[r2SCAN] wurtzite-type Al0.83Sc0.17N with gadolinium substituted on 16.7% of the cation sites, cell and ions relaxed to zero stress, one Al32Sc8Gd8N48 SQS cell, single ferroelectric domain (remark: the same calculation in r2SCAN+rVV10 missed its lab check): piezoelectric modulus d33 = 14.8 pm/V, piezoelectric modulus d31 = -6.0 pm/V, piezoelectric modulus d15 = -4.0 pm/V, thin-film piezoelectric coefficient d33,f along c, substrate-clamped = 8.56 pm/V
[LDA] polar Pca2₁ HfO2 containing Cr on 6.25% of cation sites together with compensating O-site vacancies on 1.56% of O sites, mechanically free, single Hf30Cr2O63 SQS, monodomain, long axis as 1, polarization as 3, sign of P taken from the fluorite reference (remark: not checked against measurements): piezoelectric modulus d33 = -3.0 pm/V, piezoelectric modulus d31 = -1.0 pm/V, piezoelectric modulus d32 = -1.5 pm/V, piezoelectric modulus d15 = -1.4 pm/V, piezoelectric modulus d24 = 6.8 pm/V, thin-film piezoelectric coefficient d33,f along c, substrate-clamped = -3.91 pm/V
[r2SCAN] wurtzite-type AlN with erbium substituted on 33.3% of the cation sites, cell and ions relaxed to zero stress, one Al32Er16N48 SQS cell, single ferroelectric domain (remark: the same calculation in r2SCAN+rVV10 missed its lab check): piezoelectric modulus d33 = 15.8 pm/V, piezoelectric modulus d31 = -6.7 pm/V, piezoelectric modulus d15 = -4.3 pm/V, thin-film piezoelectric coefficient d33,f along c, substrate-clamped = 8.72 pm/V
[r2SCAN] wurtzite AlN with Cr on 16.7% of the cation sites, stress-free, one quasi-random Al40Cr8N48 cell, single domain (remark: the same calculation in r2SCAN+rVV10 missed its lab check; the gap is narrow, which makes responses unsure; uncertain, as one strain is very soft): piezoelectric modulus d33 = 8.3 pm/V, piezoelectric modulus d31 = -3.1 pm/V, piezoelectric modulus d15 = -1.4 pm/V
[r²SCAN+rVV10] polar Pca2₁ Hf0.5Zr0.5O2 containing Sb on 18.8% of cation sites together with compensating O-site vacancies on 4.69% of O sites, mechanically free, single Hf13Zr13Sb6O61 SQS, monodomain, long axis as 1, polarization as 3, sign of P taken from the fluorite reference (remark: not checked against measurements; uncertain, as one strain is very soft): piezoelectric modulus d33 = -1.4 pm/V, piezoelectric modulus d31 = -4.6 pm/V, piezoelectric modulus d32 = -2.3 pm/V, piezoelectric modulus d15 = -7.2 pm/V, piezoelectric modulus d24 = 5.1 pm/V
[r2SCAN] polar Pca2₁ ZrO2 containing Ba on 6.25% of cation sites together with compensating O-site vacancies on 3.12% of O sites, mechanically free, single Zr30Ba2O62 SQS, monodomain, long axis as 1, polarization as 3, sign of P taken from the fluorite reference (remark: not checked against measurements): piezoelectric modulus d33 = -2.2 pm/V, piezoelectric modulus d31 = -3.3 pm/V, piezoelectric modulus d32 = -6.0 pm/V, piezoelectric modulus d15 = -7.0 pm/V, piezoelectric modulus d24 = 5.9 pm/V, thin-film piezoelectric coefficient d33,f along c, substrate-clamped = -5.00 pm/V
[HSE06] polar orthorhombic (Pca21) ZrO2 with Ba on 6.25% of the cation sites and W on 6.25% of the cation sites, stress-free, one quasi-random Zr28Ba2W2O64 cell, single domain, axis 1 the long one and 3 along the polarization as counted from fluorite (remark: not checked against measurements; the polar phase is strongly distorted; uncertain, as one strain is very soft; functionals disagree widely): piezoelectric modulus d33 = -11.9 pm/V
[r²SCAN+rVV10] wurtzite ZnO with La on 8.33% of the cation sites and compensating vacancies on 4.17% of the cation sites, stress-free, one quasi-random Zn42La4O48 cell, single domain (remark: this method missed its lab check): piezoelectric modulus d33 = 13.0 pm/V, piezoelectric modulus d31 = -6.1 pm/V, piezoelectric modulus d15 = -9.5 pm/V, thin-film piezoelectric coefficient d33,f along c, substrate-clamped = 6.90 pm/V
[r2SCAN] wurtzite GaN with 33.3% Ca and 16.7% Ta on the cation sublattice, cell and ions relaxed to zero stress, one Ga24Ca16Ta8N48 SQS cell, single ferroelectric domain (remark: the same calculation in r2SCAN+rVV10 missed its lab check; uncertain, as one strain is very soft; functionals disagree widely): piezoelectric modulus d33 = 14.8 pm/V
[HSE06] polar Pca2₁ HfO2 containing Be on 6.25% of cation sites together with compensating O-site vacancies on 3.12% of O sites, mechanically free, single Hf30Be2O62 SQS, monodomain, long axis as 1, polarization as 3, sign of P taken from the fluorite reference (remark: not checked against measurements): piezoelectric modulus d33 = -1.3 pm/V, piezoelectric modulus d31 = -4.5 pm/V, piezoelectric modulus d32 = -1.4 pm/V, piezoelectric modulus d15 = -1.6 pm/V, piezoelectric modulus d24 = 8.2 pm/V, thin-film piezoelectric coefficient d33,f along c, substrate-clamped = -2.86 pm/V
[PBEsol] polar Pca2₁ ZrO2 containing Sc on 12.5% of cation sites together with compensating O-site vacancies on 3.12% of O sites, mechanically free, single Zr28Sc4O62 SQS, monodomain, long axis as 1, polarization as 3, sign of P taken from the fluorite reference (remark: not checked against measurements; functionals disagree widely): piezoelectric modulus d33 = 0.0 pm/V, thin-film piezoelectric coefficient d33,f along c, substrate-clamped = -0.16 pm/V
[r²SCAN+rVV10] cation–anion codoped Pca2₁ Hf0.5Zr0.5O2 (Al on 3.12% of cation sites, F on 1.56% of anion sites), mechanically free, single Zr16Hf15AlO63F SQS, monodomain, long axis as 1, polarization as 3, sign of P taken from the fluorite reference (remark: not checked against measurements): piezoelectric modulus d33 = -2.2 pm/V, piezoelectric modulus d31 = -3.4 pm/V, piezoelectric modulus d32 = -2.4 pm/V, piezoelectric modulus d15 = -3.6 pm/V, piezoelectric modulus d24 = 7.3 pm/V, thin-film piezoelectric coefficient d33,f along c, substrate-clamped = -3.91 pm/V